DFT results

aqueous cleavage of the In-O bond of In(OH)2(H2O)-OGa(OH)2(H2O) (a cluster model of an oxide of In, Ga, Zn or Sn, such as IGZO or ITO) by HF, 3 additional explicit waters, etchant concentration 1 mol/L, via initial coordination of the entering group to the metal; LC-ωPBE-D3(BJ)/SMD//B3LYP-D4 (remark: this method missed its lab check; the change with temperature is unreliable; the metal has fewer neighbors than in many solids, so may react far more easily than its film; the metal may hold too few waters; ωB97M-V's barriers on metals are below measured ones; forms with a further bridge, which can be much lower, were left out); decadic logarithm of the Eyring–Polanyi rate per bond in s⁻¹ at 80 °C with etchant at 1 mol dm⁻³ 7.0
an isolated pair of neutral Si and Sc atoms, lowest electronic state found, positive if the Sc end is positive; scalar-relativistic r²SCAN; dipole moment μ at an interatomic distance of 0.15 Å -0.83 D; dipole moment μ at an interatomic distance of 0.2 Å -0.12 D; dipole moment μ at an interatomic distance of 0.25 Å 0.34 D; dipole moment μ at an interatomic distance of 0.3 Å -0.12 D; dipole moment μ at an interatomic distance of 0.35 Å 3.70 D; dipole moment μ at an interatomic distance of 0.4 Å 3.84 D